First-principles data

SevenNet-l3i5+D3(BJ) (machine-learned potential) gives Y2AgRbF8 (space group P21/m) (superlattice with a 2 + 2 repeat) a modulus of rigidity (Hill average) of 22.29 GPa and an isotropic Young's modulus in the Voigt–Reuss–Hill (VRH) scheme of 59.52 GPa.
PET-OMat-S (machine-learned potential) gives Pt2SrBaP2 (space group P-3m1) a modulus of rigidity (Hill average) of 31.39 GPa, an isotropic Young's modulus in the Voigt–Reuss–Hill (VRH) scheme of 83.28 GPa, an elastic constant C11 of 144.6 GPa, an elastic constant C12 of 85.38 GPa, an elastic constant C13 of 45.40 GPa and an elastic constant C33 of 104.0 GPa.
PET-OMAD-S (machine-learned potential) predicts that Zr2Ti2SiGe (space group C2/m) (superlattice with a 2 + 2 repeat) has a modulus of rigidity (Hill average) of 64.67 GPa and an isotropic Young's modulus in the Voigt–Reuss–Hill (VRH) scheme of 164.2 GPa.
Stillinger-Weber (force field) gives Zn4S2TeSe (space group P-4m2) (superlattice with a 1 + 1 repeat) a modulus of rigidity (Hill average) of 35.17 GPa, an isotropic Young's modulus in the Voigt–Reuss–Hill (VRH) scheme of 93.41 GPa, an elastic constant C11 of 153.2 GPa, an elastic constant C12 of 59.39 GPa, an elastic constant C13 of 70.35 GPa and an elastic constant C33 of 112.7 GPa.
PET-OMat-S+D3(BJ) (machine-learned potential) gives CuAu-ordered Ga2AsP (space group P-4m2) (1 + 1 superlattice) a modulus of rigidity (Hill average) of 44.08 GPa, an isotropic Young's modulus in the Voigt–Reuss–Hill (VRH) scheme of 110.6 GPa, a ν (Hill average) of 0.254, a Vickers hardness (empirical model) of 6.656 GPa, an aggregate compressional wave velocity VP of 5.315 km s⁻¹ and a S-wave velocity of the polycrystalline material of 3.051 km s⁻¹.
PET-MAD-S 1.6 (machine-learned potential) gives Ta2Ti2Si3Ge (space group Pm) a modulus of rigidity (Hill average) of 74.90 GPa, an isotropic Young's modulus in the Voigt–Reuss–Hill (VRH) scheme of 192.1 GPa, a ν (Hill average) of 0.282, an aggregate compressional wave velocity VP of 5.518 km s⁻¹, a S-wave velocity of the polycrystalline material of 3.038 km s⁻¹ and an elastic Debye temperature θD of 402.5 K.
PET-OMAD-S (machine-learned potential) gives In3AlP2Sb2 (space group Pmm2) a modulus of rigidity (Hill average) of 23.49 GPa, an isotropic Young's modulus in the Voigt–Reuss–Hill (VRH) scheme of 61.60 GPa and a highest phonon frequency at q = 0 for the cell used in the calculation of 351.9 cm-1.
SevenNet-0 (machine-learned potential) predicts that RuTiBa2O6 (space group P4/mmm) has a modulus of rigidity (Hill average) of 74.94 GPa, an isotropic Young's modulus in the Voigt–Reuss–Hill (VRH) scheme of 192.7 GPa, an elastic constant C11 of 225.1 GPa, an elastic constant C12 of 106.8 GPa, an elastic constant C13 of 110.5 GPa and an elastic constant C33 of 244.8 GPa.
PET-OMAD-S (machine-learned potential) predicts that ordered Ba0.5Sr0.5Al4 (space group P4/nmm) (superlattice with a 2 + 2 repeat) has a modulus of rigidity (Hill average) of 13.96 GPa and an isotropic Young's modulus in the Voigt–Reuss–Hill (VRH) scheme of 38.37 GPa.
MACE-MPA-0 (machine-learned potential) predicts that Cd4TeSSe2 (space group P3m1) (1 + 1 superlattice) has a modulus of rigidity (Hill average) of 13.51 GPa, an isotropic Young's modulus in the Voigt–Reuss–Hill (VRH) scheme of 36.37 GPa, an elastic constant C11 of 57.61 GPa, an elastic constant C12 of 32.53 GPa, an elastic constant C13 of 26.38 GPa and an elastic constant C33 of 68.37 GPa.
SevenNet-0+D3(BJ) (machine-learned potential) predicts that MgZnSn2O6 (space group Pm) (1 + 1 superlattice) has a modulus of rigidity (Hill average) of 42.59 GPa, an isotropic Young's modulus in the Voigt–Reuss–Hill (VRH) scheme of 117.1 GPa, a ν (Hill average) of 0.375, an aggregate compressional wave velocity VP of 6.023 km s⁻¹, a S-wave velocity of the polycrystalline material of 2.694 km s⁻¹ and an elastic Debye temperature θD of 395.5 K.
GFN1-xTB (tight binding) gives Si3GeSn2 (space group Cm) a modulus of rigidity (Hill average) of 26.91 GPa, an isotropic Young's modulus in the Voigt–Reuss–Hill (VRH) scheme of 72.08 GPa, a ν (Hill average) of 0.339, a Vickers hardness (empirical model) of 4.063 GPa, an aggregate compressional wave velocity VP of 5.053 km s⁻¹ and a S-wave velocity of the polycrystalline material of 2.492 km s⁻¹.
SevenNet-l3i5 (machine-learned potential) gives AlLiS2 (space group P3m1) a modulus of rigidity (Hill average) of 17.19 GPa, an isotropic Young's modulus in the Voigt–Reuss–Hill (VRH) scheme of 44.78 GPa, an elastic constant C11 of 80.03 GPa, an elastic constant C12 of 40.37 GPa, an elastic constant C13 of 18.13 GPa and an elastic constant C33 of 47.33 GPa.
PET-MAD-S 1.6 (machine-learned potential) predicts that Al2SbAs (space group Pmm2) (3 + 3 superlattice) has a modulus of rigidity (Hill average) of 33.44 GPa, an isotropic Young's modulus in the Voigt–Reuss–Hill (VRH) scheme of 84.12 GPa, a ν (Hill average) of 0.258, a Vickers hardness (empirical model) of 5.049 GPa, an aggregate compressional wave velocity VP of 5.069 km s⁻¹ and a S-wave velocity of the polycrystalline material of 2.895 km s⁻¹.
MACE-MPA-0+D3(BJ) (machine-learned potential) predicts that Zr2SO (space group P-6m2) has a modulus of rigidity (Hill average) of 27.03 GPa, an isotropic Young's modulus in the Voigt–Reuss–Hill (VRH) scheme of 75.97 GPa, an elastic constant C11 of 198.2 GPa, an elastic constant C12 of 78.75 GPa, an elastic constant C13 of 92.00 GPa and an elastic constant C33 of 312.5 GPa.
MACE-MPA-0 (machine-learned potential) gives Al8Ni3Co (space group C2/m) a modulus of rigidity (Hill average) of 48.67 GPa, an isotropic Young's modulus in the Voigt–Reuss–Hill (VRH) scheme of 126.8 GPa, a highest phonon frequency at q = 0 for the cell used in the calculation of 296.5 cm-1, a ν (Hill average) of 0.302, an aggregate compressional wave velocity VP of 6.460 km s⁻¹ and a S-wave velocity of the polycrystalline material of 3.439 km s⁻¹.
Stillinger-Weber (force field) predicts that ZnHgSeS (space group R3m) (superlattice with a 1 + 1 repeat) has a modulus of rigidity (Hill average) of 25.48 GPa, an isotropic Young's modulus in the Voigt–Reuss–Hill (VRH) scheme of 67.99 GPa, an elastic constant C11 of 100.5 GPa, an elastic constant C12 of 51.10 GPa, an elastic constant C13 of 49.21 GPa and an elastic constant C33 of 116.7 GPa.
Stillinger-Weber (force field) gives Cd3SSeTe (space group Cm) a modulus of rigidity (Hill average) of 28.69 GPa, an isotropic Young's modulus in the Voigt–Reuss–Hill (VRH) scheme of 72.51 GPa and a highest phonon frequency at q = 0 for the cell used in the calculation of 354.0 cm-1.
PET-OMAD-S (machine-learned potential) predicts that TaWSi2C4 (space group I-4) (1 + 1 superlattice) has a modulus of rigidity (Hill average) of 38.02 GPa, an isotropic Young's modulus in the Voigt–Reuss–Hill (VRH) scheme of 107.7 GPa and a highest phonon frequency at q = 0 for the cell used in the calculation of 715.8 cm-1.
MACE-MPA-0 (machine-learned potential) gives AlInNSb (space group P3m1) a modulus of rigidity (Hill average) of 20.83 GPa, an isotropic Young's modulus in the Voigt–Reuss–Hill (VRH) scheme of 56.03 GPa, an elastic constant C11 of 75.37 GPa, an elastic constant C12 of 44.83 GPa, an elastic constant C13 of 48.50 GPa and an elastic constant C33 of 122.3 GPa.
PET-OMat-S (machine-learned potential) gives MoGeSi (space group Cmmm) a modulus of rigidity (Hill average) of 141.4 GPa, an isotropic Young's modulus in the Voigt–Reuss–Hill (VRH) scheme of 334.9 GPa, a highest phonon frequency at q = 0 for the cell used in the calculation of 363.4 cm-1, a ν (Hill average) of 0.184, an aggregate compressional wave velocity VP of 6.962 km s⁻¹ and a S-wave velocity of the polycrystalline material of 4.332 km s⁻¹.
PET-MAD-S 1.6 (machine-learned potential) gives ZrHf3Si2N2 (space group Pm) a modulus of rigidity (Hill average) of 86.90 GPa, an isotropic Young's modulus in the Voigt–Reuss–Hill (VRH) scheme of 217.8 GPa, a highest phonon frequency at q = 0 for the cell used in the calculation of 520.9 cm-1, a ν (Hill average) of 0.253, an aggregate compressional wave velocity VP of 5.150 km s⁻¹ and a S-wave velocity of the polycrystalline material of 2.962 km s⁻¹.
PET-OMAD-S (machine-learned potential) gives GaAlY4N6 (space group P-3m1) (superlattice with a 1 + 1 repeat) a modulus of rigidity (Hill average) of 61.36 GPa, an isotropic Young's modulus in the Voigt–Reuss–Hill (VRH) scheme of 165.0 GPa, an elastic constant C11 of 289.7 GPa, an elastic constant C12 of 139.7 GPa, an elastic constant C13 of 98.89 GPa and an elastic constant C33 of 334.5 GPa.
PET-OMat-S (machine-learned potential) gives ZnMgCd2SeTe3 (space group Pm) (superlattice with a 1 + 1 repeat) a modulus of rigidity (Hill average) of 15.33 GPa, an isotropic Young's modulus in the Voigt–Reuss–Hill (VRH) scheme of 40.55 GPa, a highest phonon frequency at q = 0 for the cell used in the calculation of 255.2 cm-1, a ν (Hill average) of 0.323, an aggregate compressional wave velocity VP of 3.428 km s⁻¹ and a S-wave velocity of the polycrystalline material of 1.754 km s⁻¹.